DFT results

When calcium arsenide (Ca3As2) in Fddd, no. 70 (non-spin-polarized) is calculated with r²SCAN, the calculated direct gap Eg^dir is 0.60 eV.
When AcTaO4 in Pnma, no. 62 is calculated with HSE06, the calculated direct gap Eg^dir is 4.89 eV.